Simulation summary

- underdense amorphous InGaZnO4 of density 4.75 g/cm³, Ga atom (neighbours O at 1.85, 1.88 and 1.90 Å; H at 1.53 Å; nearest metal Ga at 2.97 Å; 1.53 Å from the defect) at interstitial H (charge -1; as H on metal; nearest metals Ga at 1.5 Å, In at 3.0 Å, Ga at 3.2 Å, Ga at 3.4 Å and Ga at 3.5 Å): DFT (r2SCAN) (remark: not checked against measurements; a learned potential made the glass; usually not the lowest form at this charge; without the cell's charged background, about 0.2 eV higher per unit of positive charge; with the core hole its sign may differ) ΔE_B(Ga 1s, initial state) with respect to the pristine-film Ga average -0.28 eV, initial-state Ga 1s core-level shift (CLS) from the same atom's binding energy in the pristine structure -0.36 eV
- amorphous In-Ga-Zn oxide (In:Ga:Zn = 1:3:6), Ga atom (bonded to 4 O; 2.92 Å from the defect) at an O vacancy (charge 0; the missing O was bonded to 1 Ga and 2 Zn; nearest metals Ga at 1.5 Å, Zn at 1.6 Å, Zn at 2.6 Å, Ga at 2.9 Å and Zn at 3.7 Å): DFT (r2SCAN) (remark: not checked against measurements; a learned potential made the glass; includes a lasting rearrangement of the glass; with the core hole its sign may differ) ΔE_B(Ga 1s, initial state) with respect to the pristine-film Ga average 0.10 eV, initial-state Ga 1s core-level shift (CLS) from the same atom's binding energy in the pristine structure -0.04 eV